Computed values

trigonal SnPb2Se3 in #164, pressure: 2 GPa
functional: PET-OMAD-S (machine-learned potential)
average volume per atom: 26.7 Å³/atom